Calculated properties

aluminum antimonide (AlSb) in F-43m, thallium replacing aluminum at the intrinsic stacking fault on the (111) plane, q = 0 / r2SCAN (VASP) (remark: not checked against measurements; no larger than its uncertainty) / change in the fault energy per 1% of sites (of the Al sites, estimated for a dilute random solution): 0.0 mJ/m²
clean TiN(100), O atom (bonded to H and C, and to Ti of the surface; donating an H bond to N) of intact adsorbed EtOH, adsorption density 0.86 nm⁻² / r2SCAN ΔSCF on r2SCAN+rVV10 geometries (remark: not checked against measurements) / initial-state part of the O 1s shift (relative to O bonded to H and C in gaseous EtOH, after adding the adsorbate-free surface's work function): 1.11 eV
a single Ir adatom on Co(0001) under 1.5% of biaxial tension / transition-state theory on RPBE (remark: not checked against measurements) / hopping rate per path in the easiest direction at 25 °C: 5.1e+09 s⁻¹ / hopping rate per path in the easiest direction at 100 °C: 1.7e+10 s⁻¹ / hopping rate per path in the easiest direction at 250 °C: 6.5e+10 s⁻¹
freestanding corundum-type Al2O3 (α phase, R-3c) nanosheet with (0001) faces and a thickness of 4 cation layers, indices in the a, b, c = 4.8, 4.8, 13.0 Å setting, adsorbate-free / one-shot HSE06 on r2SCAN+rVV10 orbitals and geometries (remark: not checked against measurements; the k-mesh can miss a band edge) / electron affinity from the bulk CBM, averaged over both surfaces: -0.68 eV
gaseous Si(CH2Ph)F3, name: (benzyl)trifluorosilane / ωB97M-V//ωB97X-D3(BJ) (remark: not checked against measurements; the ion is at best metastable) / anion vertical detachment energy: 1.38 eV
reaction ring-C6* → chain-C6* on Si-terminated IrSi(011) (axes b < a < c), chain-C6: a chain of bare carbon atoms, ring-C6: a ring of bare carbon atoms / harmonic transition-state theory on r2SCAN+rVV10//rev-vdW-DF2 (remark: the same calculation in rev-vdW-DF2 missed its lab check on barriers) / log10(k_f/s⁻¹) at 200 °C: 4.2 / log10(k_f/s⁻¹) at 300 °C: 5.9 / log10(k_f/s⁻¹) at 400 °C: 7.1 / decadic logarithm of the backward rate coefficient in s⁻¹ at 300 °C: 4.3
silicon carbide (SiC) in P6_3mc, two-layer Shockley-type stacking fault with the Zhdanov sequence (6,2) on (0001), 4H crystal, layers counted towards the silicon face in Zhdanov notation, 3% elongation along the plane normal, stress kept at that value and its work included in the energy / HSE06 on r2SCAN geometries / fault-induced potential step ΔV (electron potential energy), crossing towards the cation face: -0.192 eV
S solute atom at the Σ3 (112) symmetric tilt grain boundary about [1-10] in fcc Cu, 1 solute atom per 0.63 nm² / DFT-r2SCAN (remark: only its sign was checked against measurements) / Rice-Wang change in work of separation per solute atom, solute at its most stable site on either fracture surface (negative if embrittling): -2.09 eV / change in ideal work of separation per area, solute in its most stable free-surface site on either side: -0.53 J m-2
gaseous MoCl3(OtBu), name: (tert-butoxo)trichloromolybdenum / ωB97M-V//ωB97X-D3(BJ) / proportion of Mo 4d character in the vertically ionised molecular orbital: 60 % / proportion of Cl 3p character in the vertically ionised molecular orbital: 30 % / proportion of O 2p character in the vertically ionised molecular orbital: 6 % / rms radius of the hole orbital for vertical ionization: 1.7 Å
gas-phase dissociative electron attachment e⁻ + GeEtCl → GeEt + Cl⁻ / ωB97M-V//ωB97X-D3(BJ) (remark: not checked against measurements) / thermochemical threshold at 0 K: 0.59 eV
iridium tetrafluoride (IrF4) in Fdd2 / r2SCAN+rVV10//rev-vdW-DF2 (remark: not checked against measurements; open d shells are described poorly without a U) / formation energy from the elements: -1.59 eV atom⁻¹
Si42C10O64 model of amorphous silicon oxycarbide containing 9 at.% carbon and no hydrogen, reaction Si-C + NH3 → Si-NH2 + H-C of one molecule with one Si-C bond, r(Si–C) = 2.05 Å, one bond selected for low E_TS, attacked Si CN = 2 (O) + 2 (C), leaving C CN = 4 (Si), θ(Si–C–Si) = 100°/101°/113° to this bond / r2SCAN+rVV10 (remark: not checked against measurements; the glass is a bond-switching model) / initial-state energy (molecule next to the bond) referenced to the free gas and the bare glass: -0.71 eV
one H atom on free-standing monolayer h-BN with a divacancy / RPBE-D3(0) on r2SCAN+rVV10 geometries (remark: r2SCAN+rVV10 missed the one such barrier measured; partly strain, at r2SCAN+rVV10's lattice constant) / E(TS) − E(sheet) − E(free atom) for passage through the sheet: -4.32 eV / energy relative to ½ H2 (at the transition state for passing through): -2.04 eV / energy relative to an adatom on the pristine sheet (at the transition state for passing through): -4.28 eV
Mo substituting for Ru at the Σ3 (112)[1-10] symmetric tilt grain boundary in CsCl-type RuAl, 1.15 solute atoms per nm² / DFT-r2SCAN (remark: not checked against measurements) / energy of segregation from the same kind of site in bulk RuAl to the most stable site (negative if bound): -0.69 eV
titanium solute at the Σ11[1-10](113) symmetrical tilt grain boundary in face-centered cubic rhodium, 1 solute atom per 0.84 nm² / DFT-r2SCAN (remark: not checked against measurements) / segregation energy to the free surface, referenced to a substitutional solute in bulk Rh, most favourable site on either fracture surface (negative favours segregation): -0.11 eV
PH3 on the 2×1 Ge(100) surface, each dimer half OH- and half H-terminated, with the OH ends all on one side of the row, molecular adsorbate, areal density 0.78 nm⁻² / r2SCAN+rVV10 / closest-contact distance between adsorbate P and surface H atoms not bonded to each other: 2.43 Å / largest Δd(P-H) on adsorption: -0.008 Å